Simulation summary

crystal	space group	case	functional	remark	isotropic ⁶⁷Zn hyperfine coupling a [MHz]	axial ⁶⁷Zn hyperfine coupling b (A∥ = a + 2b) [MHz]
IGZO (InGaZnO₄)	P2/m	N-on-O substitution paired with a missing Zn atom, Ga and Zn ordered in rows, charge -2, spin 1/2, on the O site with 2 Ga and 2 Zn at a mean 2.03 Å, about Cs symmetry, nucleus: Zn with 1 N at 1.95 Å and 4 O at 2.00 to 2.15 Å, 1.95 Å from the atom with the most spin	r2SCAN on HSE06 geometries	the isotropic part lacks core polarization	-32.9	-1.51
wurtzite ZnO	P63mc	vacancy of O, charge +1, spin 1/2, about C3v symmetry, nucleus: Zn with 4 O at 1.96 to 2.01 Å, 5.26 Å from the atom with the most spin, mean of 3 alike	HSE06	this charge is never the stable one; the isotropic part lacks core polarization	2.21	0.24